Computed values

CoPd4Al5 in P4/mmm by HSE12s => calculated VBM–CBM gap 0.00 eV
Sb2AsSe2 in C2/m, sheet, 1 layer by HSE06+D3 => calculated VBM–CBM gap 1.20 eV
LiLa2O3H in Immm, (010) surface, 5.6 Å film by hybrid DFT (HSE06) => calculated VBM–CBM gap 2.64 eV
Tl3In2I5 in C2/m, (110) surface, 9.2 Å film by MS-B86bl => calculated VBM–CBM gap 2.47 eV
Mo3S2Se4 in Cm by HISS => calculated VBM–CBM gap 1.47 eV
orthorhombic InS by DFT (r2SCAN) => calculated VBM–CBM gap 1.81 eV; vs experiment: band gap = 1.9 eV (orthorhombic)
Hf2VS3Se3 in Cm, sheet, 1 layer by r²SCAN+D3(BJ) => calculated VBM–CBM gap 0.00 eV
V3Al in P4/mmm, (110) surface, 4.3 Å film by SOGGA => calculated VBM–CBM gap 0.00 eV; vs experiment: bulk V3Al (A15, Pm-3n): band gap = 0 eV (a metal, no gap)